Simulation summary

According to LAK on r2SCAN geometries, an O atom (bonded to 2 In and 2 Zn; to 2 In and 1 Zn without the defect; 3.43 Å from the defect) at interstitial H (charge -1; as a hydroxyl; nearest metals Zn at 2.1 Å, In at 2.4 Å, Zn at 2.5 Å, Zn at 2.6 Å and Zn at 2.9 Å) in a-InGaZnO (In:Ga:Zn = 5:1:6) (remark: such values missed their lab check; a learned potential made the glass; the structure isn't a minimum in HSE06; it may ionize in a larger cell; metals trap two of the electrons, and in HSE06 such forms are almost never as stable as charge +1; includes a lasting rearrangement of the glass) has a ¹⁷O C_Q of -1.73 MHz. According to r2SCAN+rVV10, the reaction Si-N + NH3 → Si-NH2 + H-N of one molecule with one Si-N bond in amorphous SiN:H network in which H makes up 20% of the atoms (Si₄₄N₆₂H₂₆ cell) (at one 1.78 Å bond picked for a low transition state, with the attacked Si bonded to 1 H and 3 N, and the leaving N to 3 Si at angles of 107° and 120° to the bond) (remark: the glass is a bond-switching model; rough, as the saddle's unstable mode wasn't resolved) has a zero-point energy correction to the transition-state energy relative to the free gas and the empty glass of 0.12 eV. According to r2SCAN+rVV10, one Fe atom on suspended single-layer 1T-SnS₂ with a closest-spaced pair of V_S, one per face (where it lands) has a Bader charge on the Fe atom of 0.47 e, a m_Hirshfeld(Fe) of 2.13 Bohr magnetons, a spin moment of the whole cell (N↑ − N↓) of 2 Bohr magnetons, a r_min(Fe–S) of 2.19 angstrom and a r_min(Fe–Sn) of 2.46 angstrom. According to DFT-r2SCAN, the N-terminated rock-salt TiN(111) / C11b MoSi2(110) junction (listed from the bottom up, matched at 7:3 surface cells, strained by up to 0.6%, each crystal's close-packed rows turned from the last one's by 19°) (remark: an idealized interface) has a net Bader charge of the lower TiN layer normalised by area of -10.7 e/nm² and a net Bader charge per unit area of the upper MoSi₂ of 10.7 e/nm². According to ωB97M(2)//PBE0-D3(BJ), gaseous ReBr (remark: a ground state's spin is unsure) has an energy of the septet relative to the quintet of -15.2 kJ/mol. At the one-shot HSE06 on r2SCAN+rVV10 orbitals and geometries level, a free-standing (011) film of 8 cation layers cut from monoclinic (P21/c) Hf0.5Zr0.5O2 (Hf and Zr in alternate planes, with 4 H2O taken up on each face per 38 Å² cell) (remark: this method missed its lab check; some molecules are loosely bound and turn easily; sensitive to the arrangement of H; the k-mesh can miss a band edge) shows a bulk-based ionization potential (IP) of the surface with higher E_vac of 6.04 eV and a bulk-referenced ionization potential on the side with the lower vacuum level of 5.99 eV. According to DFT-r2SCAN, wurtzite GaN with Mg on 8.33% of the cation sites and Zr on 8.33% of the cation sites ((0001) film at 0% biaxial strain, one quasi-random Ga40Mg4Zr4N48 cell, single domain) (remark: not checked against measurements) has a 33 component of the piezoelectric stress tensor e of 1.18 C/m2, a 31 component of the piezoelectric stress tensor e of -0.47 C/m2, a 15 component of the piezoelectric stress tensor e of -0.28 C/m2 and an e31,f of -0.85 C/m2. According to DFT-r2SCAN, an O atom (bonded to 3 In and 1 Ga; 2.87 Å from the defect) at an O vacancy (charge +2; the missing O was bonded to 3 In and 1 Ga; nearest metals Ga at 2.1 Å, In at 2.2 Å, In at 2.6 Å, In at 2.6 Å and Ga at 3.3 Å) in In-Ga-O in the amorphous phase (In:Ga at. ratio 2:1) (remark: such values missed their lab check; a learned potential made the glass) has a ¹⁷O C_Q of -1.54 MHz and a quadrupolar asymmetry parameter ηQ of 0.50. According to r2SCAN+rVV10, polar orthorhombic (Pca21) Hf0.5Zr0.5O2 with Gd on 12.5% of the cation sites and Nb on 12.5% of the cation sites (stress-free, one quasi-random Hf12Zr12Gd4Nb4O64 cell, uniform polarization reversal with the polar and spacer layers swapping roles) (remark: not checked against measurements) has a barrier height for polarization switching of 28.6 meV per formula unit, an energy of the polarization-reversed state with respect to the starting state, for a fixed dopant arrangement of -9.8 meV per formula unit and a switched charge density along c divided by two (Ps) of 52.2 μC/cm². At the CCSD(T)//ωB97X-D3(BJ) level, gaseous HfF2(OH) (name: difluoro(hydroxo)hafnium) (remark: not checked against measurements) shows a first vertical ionization energy of 7.71 eV, a first adiabatic ionization energy of 7.45 eV, a vertical electron affinity (VEA) of 0.96 eV, an adiabatic electron affinity of 1.04 eV and an anion vertical detachment energy of 1.34 eV. At the r2SCAN + dilute-defect thermodynamics level, interstitial copper in AlCu₃ [Pmmn, no. 59] (with the a axis shorter than b) (remark: not checked against measurements; a host atom left its site as it relaxed) shows an effective defect formation energy in the stoichiometric compound at low temperature of 3.39 eV. According to B2GP-PLYP-D3(BJ)//ωB97X-D3(BJ), dissociative electron attachment to gas-phase HCHO yielding CH₂⁻ + O (remark: not checked against measurements) has a thermodynamic energy threshold E_thr at 0 K of 7.00 eV. At the RPBE//rev-vdW-DF2 level, Ta(CH₃)₂Cl₂/Al₃Ta(110) (Al-terminated) (remark: the same calculation in rev-vdW-DF2 missed its lab check) shows a formation energy referenced to solid Ta and gas-phase CH₄, HCl and H₂ of -0.50 eV. According to ωB97M-V//ωB97X-D3(BJ), gaseous MoBr2 (name: molybdenum dibromide) has a Mo 4d character of the orbital vacated on vertical ionization of 62 %, a Br 4p character of the orbital vacated on vertical ionization of 36 % and a r_rms of the orbital vacated on vertical ionisation of 1.8 angstrom. At the rev-vdW-DF2//r2SCAN+rVV10 level, the reaction O-H* + hexyne → O-(hexyne·H)* (hexyne = 3-hexyne) on amorphous Al2O3 with 7.2 OH per nm² (1.11 nm² cell) (remark: r2SCAN+rVV10 missed its lab check on barriers; a lower path may exist; one patch of a glass that a learned potential made; the slab has a lower form) shows an apparent activation energy relative to the separated reactants of 0.90 eV. According to HISS, the silver-hydrogen pair (Ag_Si–Hᵢ) in Si (elemental silicon) (net spin 1 μB at charge +1 and 2 μB at charge 0) (remark: the spin is unsure; from an extrapolated curve; such barriers missed their lab check, and real ones can be far lower) has a classical barrier for hole capture at charge state 0 (configuration-coordinate diagram) of 0.05 eV. At the r2SCAN with HSE06 band edges level, a tin dopant on a scandium site in cubic scandium(III) oxide [Ia3̄, no. 206] (on the 8a site with 6 O neighbours at a mean 2.12 Å) (remark: this method missed its lab check on levels) shows a no-phonon line energy for hole trapping by the defect in charge state -1 of 3.94 eV, a reorganization energy for hole capture by the q = -1 defect of 1.30 eV, a mean phonon energy ħω for hole capture at q = -1 of 54 meV, a lower bound on the Huang–Rhys factor S for hole capture in charge state -1 of 24.1, a crossing-point barrier for nonradiative multiphonon hole capture by the center in charge state -1 of 1.34 eV and a full width at half maximum of the emission band at 300 K for hole capture at charge -1 of 0.71 eV. According to LC-ωPBE-D3(BJ)/SMD//B3LYP-D4 with no outer waters, the aqueous conversion of [Zn(NH3)5]²⁺ (trigonal bipyramidal, singlet) to [Zn(NH3)5(H2O)]²⁺ (octahedral, singlet) (balanced by liquid water) (remark: not checked against measurements) has a standard-state Gibbs free energy change (25 °C) of 14.8 kJ/mol. According to LAK on r2SCAN geometries, an O atom (bonded to 3 Ga and 1 Zn; to 1 Ga and 3 Zn without the defect; 2.38 Å from the defect) at an O vacancy holding one H (charge -1; as H on metal; the missing O was bonded to 2 Ga and 1 Zn; nearest metals Ga at 1.7 Å, Zn at 1.8 Å, Ga at 2.5 Å, Zn at 3.1 Å and Zn at 3.3 Å) in Ga-Zn-O in the amorphous phase (Ga:Zn at. ratio 1:5) (remark: such values missed their lab check; a learned potential made the glass; metals trap two of the electrons, and in HSE06 such forms are almost never as stable as charge +1) has a ¹⁷O C_Q of 2.54 MHz. According to rev-vdW-DF2, SiClF adsorbed at the Si-terminated (011) face of MnP-structured RhSi, with axes b < a < c (remark: this method missed its lab check) has a reaction energy of formation from gaseous HF, SiH₄, HCl and H₂ of -3.23 eV. At the r2SCAN-D4//PBE0-D3(BJ) level, the gas-phase reaction SnCl3(NEtMe) → SnCl3(NHMe) + C2H4 (remark: not checked against measurements) shows a ΔH‡_298K for a single step of 237.8 kJ/mol. At the DFT-HSE06 level, scandium and fluorine co-doped monoclinic HfO₂ (P21/c) with cation-site and anion-site dopant fractions of 6.25% and 3.12% respectively (stress-free, one quasi-random Hf30Sc2O62F2 cell) shows an εr^S (static, mean) of 16.6, an ε_min^S (static, smallest principal value) of 14.2, an intermediate principal component of the static permittivity tensor (clamped) of 17.2 and a highest principal static relative permittivity at constant strain of 18.5. At the RPBE//rev-vdW-DF2 level, Ti(HBr)(NH₂)Br(ads) on TiN(100) with N/Ti termination (remark: the same calculation in rev-vdW-DF2 missed its lab check; some starts fell apart, so it may be short-lived) shows a formation energy referenced to solid Ti and gas-phase HBr, NH₃ and H₂ of -1.92 eV. At the DD-RSH-CAM level, a chlorine dopant on an oxygen site in polar orthorhombic zirconium oxide (on the 4a site with 3 Zr + 1 O neighbours at a mean 2.23 Å) (remark: the carriers may be the host's own; this method missed its lab check) shows a (+1/-1) transition level above the valence band of 5.60 eV and a (+1/-1) transition level below the conduction band of 0.86 eV.